First-principles data

the reaction Ru(dmpd)2* → Ru(CH3C(CH)CHC(CH2)CH3)(dmpd)* + H* on Ru(0001), dmpd: 2,4-dimethylpentadienyl; optB88-vdW//rev-vdW-DF2 (remark: the same calculation in rev-vdW-DF2 missed its lab check; the barrier may be too low, as DFT didn't follow the whole path; no saddle, as the path falls straight to the products); Ea along the proposed path (from the adsorbed reactant): 0.17 eV; apparent activation energy along the proposed path, relative to the reactant in the gas phase: -0.94 eV
monoclinic (P21/c) ZrO2 with Pb on 3.12% of the cation sites and compensating vacancies on 1.56% of the O sites, stress-free, one quasi-random Zr31PbO63 cell; r²SCAN+rVV10 (remark: not checked against measurements); energy relative to the polar o-phase (Pca2_1): -20.7 meV per formula unit
Ne + K system (two neutral atoms in free space), lowest electronic state found; scalar-relativistic r²SCAN; excitation energy from the lowest to the next electron configuration found at 0.6 Å: 0.64 eV; excitation energy from the lowest to the next electron configuration found at 0.7 Å: 0.97 eV; excitation energy from the lowest to the next electron configuration found at 0.8 Å: 0.82 eV; excitation energy from the lowest to the next electron configuration found at 0.9 Å: 0.81 eV; excitation energy from the lowest to the next electron configuration found at 1 Å: 0.91 eV
the reaction Si(CH3)3(OC(CF3)(CHC(CF3)(O)))* → Si(CH3)2(OC(CF3)(CHC(CF3)(O)))* + CH3* on Ir(111); rev-vdW-DF2 (remark: this method missed its lab check); Ea from the adsorbed reactant: 0.99 eV; transition-state energy referenced to the vapour-phase reactant: -1.09 eV
cubic GaAs, gallium monovacancy (V_Ga), charge -2, spin 1/2, about C3v symmetry, nucleus: Ga with 4 As at 2.44 to 2.49 Å, 5.97 Å from the atom with the most spin, mean of 3 alike; HSE06 hybrid DFT (remark: sensitive to the k-mesh); spin density integrated over the atom's Voronoi cell: 0.014 electrons; site-projected net spin of s character (PAW sphere): 0.002 electrons; atomic p spin population ρp (PAW sphere): 0.010 electrons; d contribution to the site's PAW-sphere spin magnetisation: 0.002 electrons
gaseous SbH2(SMe), name: dihydrido(methanethiolato)antimony; r²SCAN-D4//ωB97X-D3(BJ) (remark: not checked against measurements); vertical ionization energy: 8.80 eV; IE_ad: 8.30 eV; EA (adiabatic): 0.42 eV; vertical detachment energy of the anion: 1.07 eV
a free-standing (-111) film of 5 cation layers cut from monoclinic (P21/c) HfO2, with 1 NH3 taken up on each face per 44 Å² cell; r²SCAN+rVV10 (remark: not checked against measurements); interlayer relaxation between cation layers 1 and 2 relative to the bulk (numbered from the surface, averaged over both faces): 0.3 %; interlayer relaxation between cation layers 2 and 3 relative to the bulk (numbered from the surface, averaged over both faces): 0.0 %
amorphous Ga2O3, O atom (bonded to 3 Ga; 2.90 Å from the defect) at an O vacancy (charge +2; the missing O was bonded to 4 Ga; nearest metals Ga at 1.9 Å, Ga at 2.1 Å, Ga at 2.4 Å, Ga at 2.6 Å and Ga at 3.1 Å); LAK on r²SCAN geometries (remark: such values missed their lab check; a learned potential made the glass); NQCC C_Q for ¹⁷O: 4.66 MHz
clean Mo(110), reaction Hf(NMe2)4 → C8H23HfN4* + H* (by C-H scission; Hf(NMe2)4 = tetrakis(dimethylamido)hafnium) at a full inhibitor layer of 3-hexyne (bound by hexyne → C6H9* + ½ H2; 3.3 per nm²), 1.54 nm² cell; r²SCAN+rVV10 (remark: not checked against measurements; a product has no bond to the surface, and might desorb); reaction energy from the separated reactants to the adsorbed products: 0.09 eV
model native oxide of Mo: a-MoO3, 4.1 OH nm⁻², reaction O-H* + Ru(tmm)(CO)3 → O-Ru(CO)3(tmm·H)* (Ru(tmm)(CO)3 = tricarbonyl(trimethylenemethane)ruthenium) at a full inhibitor layer of (dimethylamino)trimethylsilane (bound by SiMe3(NMe2) + H* → SiC3H9* + C2H7N; 2.7 per nm²), 1.46 nm² cell, gas at 10 Pa; transition-state theory on rev-vdW-DF2//r²SCAN+rVV10 (remark: not checked against measurements; a higher saddle may lie on the way; a surface atom is drawn up, over an unknown barrier; an unconfirmed saddle; one patch of a glass that a learned potential made; with estimated vibrations); Arrhenius parameter Ea for the rate constant from the adsorbed state at 250 °C: 1.56 eV; log10 of the rate constant from the adsorbed state in s⁻¹ at 250 °C: -1.9; log kb (base 10, backward reaction, s⁻¹) at 250 °C: 4.1; log10 of the site-normalized forward reaction rate in s⁻¹ at 250 °C, treating the reaction as irreversible: -12.2
Zn + Hg system (two neutral atoms in free space), lowest electronic state found, spin-unrestricted; scalar-relativistic LDA (remark: unlike r2SCAN's); net unpaired electron count at an internuclear distance of 1.3 Å: 0.00
reaction ScCl* → Sc* + Cl* on Al/Sc-terminated Al3Sc(111) precovered with 12.1 N per nm², 1.16 nm² cell; optB88-vdW//rev-vdW-DF2 (remark: the same calculation in rev-vdW-DF2 missed its lab check on clean surfaces' barriers; the layer has a lower arrangement that the search missed; the barrier may be too high, as the path starts above the reactants' lowest state; the surface itself rearranges; the layer rearranges into a higher form than its reference, and a lower one may exist; may include a further rebuilding of the surface); transition-state energy relative to that on the clean surface, both referenced to the gas phase: -2.33 eV
amorphous SiO2 with one OH group per six Si atoms (Si36O75H6 model), one NH3 molecule, at one cell's lowest site, centred 2.26 Å from the nearest atom of the undisturbed glass, closest contact N to H 1.55 Å, at rest; r²SCAN+rVV10 (remark: the glass is a bond-switching model); largest harmonic wavenumber of the guest species with the host immobilized: 3580 cm^-1; 2nd highest harmonic eigenfrequency of the guest with the glass immobilised: 3540 cm^-1; rigid-host harmonic frequency ω of guest mode 3 (in descending order of frequency): 3430 cm^-1; 4th largest harmonic wavenumber of the guest species with the host immobilized: 1640 cm^-1; 5th largest harmonic wavenumber of the guest species with the host immobilized: 1610 cm^-1; 6th largest harmonic wavenumber of the guest species with the host immobilized: 1120 cm^-1
amorphous InGaZnO4 with a low mass density of 5.24 g cm⁻³, O atom (bonded to 1 In, 1 Ga and 1 Zn at 1.81 to 2.06 Å), defect-free, quenched sample 6; r²SCAN with semicore states (remark: such values missed their lab check; a learned potential made the glass); NQCC C_Q for ¹⁷O: 4.44 MHz
gas-phase reaction [Ba(OEt)2]2 → 2 Ba(OEt)2; a collision-limit estimate on r²SCAN-D4//PBE0-D3(BJ) (remark: not checked against measurements); log10 of the upper-bound first-order rate constant (s⁻¹) in the high-pressure limit at 200 °C: -1.6; log10 of the upper-bound first-order rate constant (s⁻¹) in the high-pressure limit at 300 °C: 2.2; log10 of the upper-bound first-order rate constant (s⁻¹) in the high-pressure limit at 400 °C: 5.0
He + Fe system (two neutral atoms in free space), lowest electronic state found, relative to the separate atoms; scalar-relativistic LDA (remark: not checked against measurements); two-body interaction energy at 1.2 Å separation: 2.686 eV; two-body interaction energy at 1.3 Å separation: 1.697 eV; two-body interaction energy at 1.4 Å separation: 1.212 eV; two-body interaction energy at 1.5 Å separation: 0.875 eV; two-body interaction energy at 1.6 Å separation: 0.587 eV; two-body interaction energy at 1.8 Å separation: 0.310 eV
gas-phase dissociation CuCl(thf)⁺ → Cu(thf) + Cl⁺, thf: tetrahydrofuran; ωB97M-V//ωB97X-D3(BJ) (remark: not checked against measurements; the double hybrid and the other functionals disagree); reaction energy for dissociation at 0 K: 9.41 eV
4H-SiC [P63mc], B on C's site next to P on Si's site, 4H polytype, charge 0, on the C site with 4 Si at 1.89 Å and the Si site with 4 C at 1.88 to 1.89 Å, atom: P with 3 C at 1.84 Å and 1 B at 1.85 Å, part of the defect; HSE06 ΔSCF on r²SCAN geometries (remark: such values missed their lab check, which had only other elements); P 2p binding energy minus that of phosphorus substituting for silicon in charge state +1: -1.27 eV
PtSn4 [Ccce], r2SCAN structure, axes c < a < b; r²SCAN + SOC + Boltzmann transport with a constant relaxation time (remark: the same calculation in r2SCAN missed its lab check on Hall coefficients for a constant mean free path; a component's sign depends on the scattering that is assumed); ordinary RH (B ∥ a, B → 0, 295 K): 2.00 ×10⁻¹⁰ m³/C; normal Hall coefficient at 295 K (low field along b, negative for n-type conduction): 11.2 ×10⁻¹⁰ m³/C; low-field ordinary Hall coefficient RH at 295 K for B ∥ c: 11.8 ×10⁻¹⁰ m³/C; directional mean of the ordinary Hall coefficient for ωcτ ≪ 1 at 295 K (RH < 0 for electrons): 8.33 ×10⁻¹⁰ m³/C
H2O2-induced oxidation in water of the Ge–Si linkage in a GeH(OH)2–SiH3 cluster representing SiGe, 3 further explicit waters, etchant at 1 mol/L, multistep oxidation; ωB97M-V/SMD//B3LYP-D4 (remark: this method missed its lab check); Eel(reactant complex) − Eel(separated reactants): -44.7 kJ mol⁻¹; E_elec rel. to isolated reactants (TS1, Si-O formation, 2 × H transfer): 20.0 kJ mol⁻¹; electronic energy of the first intermediate relative to the separated reactants (with the bond whole): 13.3 kJ/mol; relative electronic energy of transition state 2 (Ge-Si scission and H transfer, separated reactants as zero): 29.6 kJ mol⁻¹; electronic energy of the second intermediate relative to the separated reactants (with the bond broken and nothing in its place): -35.2 kJ/mol; electronic energy of the third intermediate relative to the separated reactants (with the bond broken and nothing in its place): -33.1 kJ/mol
a-TiO2 with a surface OH coverage of 4.1 per nm², MoO2Cl2 adsorbed on a full inhibitor layer of bis(dimethylamino)dimethylsilane (bound by SiMe2(NMe2)2 + H* → SiC4H12N* + C2H7N; 2.0 per nm²), 1.46 nm² cell; r²SCAN+rVV10 (remark: one patch of a glass that a learned potential made); shortest distance from the molecule's O to the surface's Ti: 2.19 Å; shortest distance from the molecule's Mo to the surface's O: 2.19 Å; height of the precursor's Mo relative to the undisturbed layer's topmost non-H atom: -2.5 Å; net QTAIM (Bader) charge of the adsorbed species: -0.11 e
Si(100)-(2×1):H with one H on each dimer atom, etch step H(g) → H (on the site's own Si), with the surface's Ge-Si parted (the first reaction of H• near the Si-Si dimer bond of (*Ge)2(*SiH)SiH; Ge in place of two of the site's Si neighbours), 1.18 nm² cell; RPBE//r²SCAN+rVV10 (remark: not checked against measurements); ΔE_rxn (separated reactants → product): -1.08 eV
gaseous SbFCl, name: chlorofluoroantimony; ωB97X-D3(BJ); Sb partial atomic charge (Hirshfeld): 0.43 e; F partial atomic charge (Hirshfeld): -0.26 e; Cl partial atomic charge (Hirshfeld): -0.17 e; Hirshfeld atomic spin population of antimony: 0.86; Hirshfeld atomic spin population of fluorine: 0.06; Hirshfeld atomic spin population of chlorine: 0.08
amorphous AlN, reaction Al-N + HBr → Al-Br + H-N of one molecule with one Al-N bond, at one 2.06 Å bond picked as typical, with the attacked Al bonded to 4 N, and the leaving N to 5 Al at angles of 90°, 96°, 110° and 154° to the bond; PBE0-D3(BJ) on r²SCAN+rVV10 geometries (remark: the same calculation in r2SCAN+rVV10 missed its lab check on reaction energies; a learned potential made the glass; other bonds change too; the search is unsure in glasses with a metal; the molecule falls apart with no barrier; the attacked bond doesn't fully break; includes a lasting rearrangement of the glass); ΔrE relative to the infinitely separated molecule and glass, negative if exoergic: 2.87 eV
single NH3 molecule interacting with a perfect freestanding hexagonal SiO2 bilayer, at the transition state for passing through; r²SCAN+rVV10; center-of-mass height h_COM measured from the sheet midplane: 2.11 Å; angle between the line from the molecule's N to the mean of its H and the normal that points away from the sheet: 60 degrees; sum of the net atomic Bader charges in the molecule: 0.01 e; minimum distance between N of the molecule and Si of the sheet: 2.88 Å; minimum distance between H of the molecule and Si of the sheet: 2.53 Å; minimum distance between H of the molecule and O of the sheet: 2.08 Å
S + Fe system (two neutral atoms in free space), lowest electronic state found, spin-unrestricted; scalar-relativistic MP2 (remark: unlike r2SCAN's); net unpaired electron count at an internuclear distance of 0.9 Å: 0.00; net unpaired electron count at an internuclear distance of 1.1 Å: 0.00; net unpaired electron count at an internuclear distance of 1.2 Å: 0.00; net unpaired electron count at an internuclear distance of 1.3 Å: 0.00; net unpaired electron count at an internuclear distance of 1.4 Å: 0.00
Σ5 (001) twist grain boundary in CsCl-type RuAl; RPBE (remark: not checked against measurements; a lower structure may exist; the work of separation may be too high); work of separation, W_sep: 3.28 J/m²
gas-phase reaction Ti(C5Me5)(NEtMe)3 → Ti(C5Me5)(NEtMe)2 + NEtMe; a collision-limit estimate on r²SCAN-D4//PBE0-D3(BJ) (remark: not checked against measurements); log10 of the upper-bound first-order rate constant (s⁻¹) in the high-pressure limit at 200 °C: -6.6; log10 of the upper-bound first-order rate constant (s⁻¹) in the high-pressure limit at 300 °C: -1.7; log10 of the upper-bound first-order rate constant (s⁻¹) in the high-pressure limit at 400 °C: 1.7
clean Pt(111), reaction Mo(cht)(CO)3 → Mo(cht)(CO)2* + CO* (Mo(cht)(CO)3 = tricarbonyl(cycloheptatriene)molybdenum), 1.07 nm² cell, gas at 10 Pa; transition-state theory on r²SCAN+rVV10 (remark: this method missed its lab check on sticking probabilities; a lower, reacted state exists; crowded by its periodic images; its electronic state is in doubt; the adsorbed molecule has a nearly broken bond; the product can fall back, so it assumes a further step that takes 1 s); base-10 logarithm of the per-site net rate in s⁻¹ at 150 °C, assuming no competing reactions: -0.2; base-10 logarithm of the per-site net rate in s⁻¹ at 250 °C, assuming no competing reactions: 0.2; base-10 logarithm of the per-site net rate in s⁻¹ at 350 °C, assuming no competing reactions: 0.4; base-10 logarithm of the per-site net rate in s⁻¹ at 450 °C, assuming no competing reactions: 0.6
MoSi2 [#139], fluorine on the silicon site (F_Si); LAK + defect scattering theory (remark: not checked against measurements; only the initial slope, as a whole at.% may add far less; may not be converged with the cell's size); orientationally averaged specific residual resistivity (dilute limit): 357 μΩ cm per at.%
the aqueous conversion of [La(HO2)(OH)(H2O)6]⁺ (distorted capped square antiprismatic, singlet, ligand bound by 1 O and 1 OH, protonated at coordinated O) to [La(HO2)(OH)(H2O)3]⁺ (trigonal prismatic, singlet, ligand bound by 1 O and 1 OH, protonated at coordinated O), balanced by liquid water; ligand, in any protonation state: peroxide; LC-ωPBE-D3(BJ)/SMD//B3LYP-D4 with no outer waters (remark: not checked against measurements); change in standard Gibbs free energy at 25 °C: -16.4 kJ mol⁻¹
rock-salt AlN co-doped with 25 at.% Zn and 8.33 at.% W (cation basis), stress-free, one quasi-random Al32Zn12W4N48 cell; DFT-LDA (remark: the same calculation in r2SCAN+rVV10 missed its lab check); energy relative to the wurtzite phase: 216.9 meV per formula unit